Calculated properties

At the TASK level, P_Si + H near the 4H-SiC/SiO2 interface (polar faces) (0.8 Å into the 4H-SiC from interface 1, the Si face, (0001), of 4H-SiC against SiO2) (remark: one site in one model; its depth differs with its charge; the same calculation in HSE06 missed its lab check) shows a +1/0 trap level above the valence band edge of 4H-SiC of 2.52 eV.